First-principles data

[hybrid DFT (HSE06)] Co4As2P2SeS3 (space group P1, triclinic): enthalpy of formation = -0.51 eV per atom
[DFT (r2SCAN)] CaCdCu4O6 (space group Pmm2): enthalpy of formation = -1.19 eV per atom
[MACE-MPA-0+D3(BJ) (machine-learned potential)] Al3Ga2As3Sb2 (space group Imm2, orthorhombic), +3% (001) biaxial strain: strain-induced change in total energy = 9.289 meV atom⁻¹, average in-plane stress (σxx + σyy)/2 (tensile > 0) = 1.954 GPa
[DFT (PBEsol)] SrMgAsH (space group P3m1) (remark: doubtful: it relaxed to a cell whose proportions differ from the given one's by over 8%): theoretical energy gap = 1.16 eV
[DFT (r2SCAN)] MgRh3CaSr (space group R3m, rhombohedral): theoretical energy gap = 0.00 eV
[PET-OMAD-S (machine-learned potential)] ordered Mo0.75W0.25Se3 (space group R-3, rhombohedral): enthalpy of formation = -0.23 eV per atom
[hybrid DFT (HSE06)] Ir2CoSi6 (space group P-3m1, trigonal): density of states within about 0.2 eV of the Fermi energy = 0.271 states/eV per atom
[r2SCAN+D3(BJ)] AgRh3 (space group Cmmm, orthorhombic): V/N = 14.3 Å3/atom
[hybrid DFT (HSE06)] GaSrH5 (space group F-43m, cubic): theoretical energy gap = 3.82 eV
[SOGGA11] Y4Si3GeO14 (space group Pm, monoclinic) (remark: doubtful): hole effective mass (harmonic mean over directions) = 5.855 mₑ
[DFT-LDA] cobalt distannide (space group I4/mcm, tetragonal), uniaxial strain ∥ [110]: +1.5%: density of states within about 0.2 eV of the Fermi energy = 0.509 states/eV per atom, strain-induced change in total energy = 2.231 meV atom⁻¹, σ (uniaxial, tension positive) = 2.774 GPa
[HLE17] Mg2HgZn2Te5 (space group R3m), at 0.5 GPa: theoretical energy gap = 1.21 eV
[DFT (r2SCAN)] AlB2-type titanium diboride, uniaxial strain ∥ [11-20]: -2.25%: lowest optical-branch frequency at the BZ center (negative for an imaginary mode) = 514.6 cm^-1
[SCAN+rVV10] Al3CoSc3Ge2 (space group P-62m, hexagonal): density of states within about 0.2 eV of the Fermi energy = 0.284 states/eV per atom
[PET-OMat-S (machine-learned potential)] InCdMoF6 (space group P312, trigonal) (remark: without LO-TO splitting): maximum zone-center phonon frequency (no LO-TO splitting) = 460 cm^-1
[DFT (PBEsol)] YPdP (space group F-43m) (remark: doubtful): conduction-band effective mass = 0.40 mₑ